[GGA-PBEsol] Sc2FeCo (P4/mmm): density = 5.840 g/cm³, mean distance to the nearest neighbour = 2.662 Å, lattice constant a = 3.074 Å, lattice constant c = 6.159 Å, mean distance from the Sc site to its 8 nearest neighbours = 2.664 Å
[r2SCAN meta-GGA] Nb₆GaBi (Pm3̄): density = 9.508 g/cm³, mean distance to the nearest neighbour = 2.645 Å, lattice constant a = 5.266 Å, mean distance from the Bi site to its 12 nearest neighbours = 2.964 Å
[GGA-PBEsol] PuIn₃ (P4/mmm) (remark: not the ground state): density = 10.18 g/cm³, mean distance to the nearest neighbour = 3.234 Å, lattice constant a = 4.574 Å, lattice constant c = 4.589 Å, mean distance from the In site to its 12 nearest neighbours = 3.238 Å [experiment: PuIn3 (partially ordered AuCu3 type, Pm-3m): density = 9.9 g/cm³ (X-ray)]
[HSE06 hybrid DFT] CaMgO4 (P-1), P-1 order with 58% unlike pairs: density = 3.167 g/cm³, mean distance to the nearest neighbour = 1.711 Å, lattice constant a = 7.223 Å, lattice constant b = 7.220 Å, lattice constant c = 7.233 Å
[r2SCAN meta-GGA] MoCd₁₂ (Im3̄): density = 8.549 g/cm³, mean distance to the nearest neighbour = 2.966 Å, lattice constant a = 8.249 Å, mean distance from the Mo site to its 12 nearest neighbours = 2.966 Å
[r2SCAN meta-GGA] TiW₅Al₂ (P4̄m2): density = 13.76 g/cm³, mean distance to the nearest neighbour = 2.553 Å, lattice constant a = 5.003 Å, lattice constant c = 4.924 Å, mean distance from the W site to its 14 nearest neighbours = 2.891 Å
[HSE06 hybrid DFT] Rb₄AuI₂Cl (P1̄): density = 3.687 g/cm³, mean distance to the nearest neighbour = 3.532 Å, lattice constant a = 10.16 Å, lattice constant b = 10.18 Å, lattice constant c = 10.18 Å
[r2SCAN meta-GGA] Li₂CuPS₄ (I4̄2m): density = 2.691 g/cm³, mean distance to the nearest neighbour = 2.174 Å, lattice constant a = 5.172 Å, lattice constant c = 10.92 Å, mean distance from the P site to its 4 nearest neighbours = 2.059 Å
[GGA-PBEsol] LaCuGe (P6₃/mmc): density = 7.175 g/cm³, mean distance to the nearest neighbour = 2.709 Å, lattice constant a = 4.280 Å, lattice constant c = 8.025 Å, mean distance from the La site to its 14 nearest neighbours = 3.302 Å
[GGA-PBEsol] Sc4Au3Zn (P4/mmm): density = 9.309 g/cm³, mean distance to the nearest neighbour = 2.884 Å, lattice constant a = 3.347 Å, lattice constant c = 13.32 Å, mean distance from the Au site to its 8 nearest neighbours = 2.902 Å
[r²SCAN+rVV10] LiMgBi (Cmcm): density = 5.274 g/cm³, mean distance to the nearest neighbour = 2.954 Å, lattice constant a = 3.312 Å, lattice constant b = 15.72 Å, lattice constant c = 5.811 Å, mean distance from the Mg site to its 10 nearest neighbours = 3.282 Å
[GGA-PBEsol] InMnGaH6 (P312) (remark: doubtful): density = 4.710 g/cm³, lattice constant c = 5.355 Å, mean distance from the H site to its 2 nearest neighbours = 1.757 Å
[r2SCAN meta-GGA] NiLi₆ (R3̄m): density = 1.492 g/cm³, mean distance to the nearest neighbour = 2.536 Å, lattice constant a = 4.464 Å, lattice constant c = 19.41 Å, mean distance from the Li site to its first shell of neighbours = 2.899 Å
[r2SCAN meta-GGA] CoIrAl (F4̄3m): density = 9.653 g/cm³, mean distance to the nearest neighbour = 2.495 Å, lattice constant a = 5.763 Å, mean distance from the Ir site to its 8 nearest neighbours = 2.495 Å
[r2SCAN meta-GGA] MnBiO₃ (Pm3̄m): density = 8.921 g/cm³, mean distance to the nearest neighbour = 2.097 Å, lattice constant a = 3.872 Å, mean distance from the Mn site to its 6 nearest neighbours = 1.936 Å [experiment: MnBiO3 (perovskite): density = 8.43 g/cm³ (from unit-cell volume)]
[r2SCAN meta-GGA] In₄Sn₄BiSb₃ (Pm): density = 7.008 g/cm³, mean distance to the nearest neighbour = 3.033 Å